PET-OMat-S (machine-learned potential) gives ZrNb4VN6 [P3m1] an average volume per atom of 10.9 Å^3/atom.